Calculated properties

crystal; case; functional; remark; free energy rise between the two structures that determine the ωB97M-V barrier (25 °C) [kJ mol⁻¹]
aqueous cleavage of the Ti-N bond of Ti(OOH)(OH)2-NHTi(OH)3 (a cluster model of titanium nitride in peroxide) by water; hydrolysis pathway, in pure water, 3 extra water molecules treated explicitly; B3LYP-D4/C-PCM; "this method missed its lab check; the metal has fewer neighbors than in many solids, so may react far more easily than its film; the metal may hold too few waters; ωB97M-V's barriers on metals are below measured ones; forms with a further bridge, which can be much lower, were left out"; 17.9